First-principles data

bixbyite In2O3 (Ia-3), As on O's site, charge +2, spin 1/2, about C1 symmetry, nucleus: In with 5 O at 2.08 to 2.22 Å and 1 As at 2.70 Å, 2.7 Å from the atom with the most spin by hybrid DFT (HSE06) (remark: this charge is never the stable one) -> ¹¹⁵In nuclear quadrupole coupling constant 142 MHz, EFG asymmetry parameter η 0.44, ∫(ρ↑ − ρ↓) dV over the atom's Voronoi cell 0.031 electrons, site-projected net spin of s character (PAW sphere) 0.002 electrons, p-orbital spin population in the atom's PAW sphere 0.008 electrons, d-orbital spin population in the atom's PAW sphere 0.008 electrons